{"compound": "Mn6FeNi7", "space_group": "No. 123", "method": "SevenNet-0 (machine-learned potential)", "remark": "doubtful: it relaxed to a cell whose proportions differ from the given one's by over 8%", "C44 [GPa]": 65.04, "ν (Hill average)": 0.396, "speed of sound (longitudinal, polycrystalline) [km s⁻¹]": 4.802, "polycrystalline transverse sound velocity [km s⁻¹]": 1.991, "elastic-constant Debye temperature T_D [K]": 291.1}
{"compound": "face-centered cubic palladium", "method": "SevenNet-0 (machine-learned potential)", "isotropic shear modulus μ (Hill approximation) [GPa]": 44.52, "modulus of elasticity (Hill average) [GPa]": 122.5, "C11 [GPa]": 192.3, "C12 [GPa]": 150.1, "C44 [GPa]": 72.93, "ν (Hill average)": 0.376, "observed": "shear modulus = 43 GPa (polycrystal, 298 K, coarse-grained, ultrasonic), Young's modulus = 117 GPa (cold worked), C11 = 227 GPa (fcc, 300 K), C12 = 176.04 GPa (single crystal, 300 K), C44 = 71.6 GPa (single crystal, 298 K), Poisson's ratio = 0.393 (polycrystal, 291 K, pure, cast)"}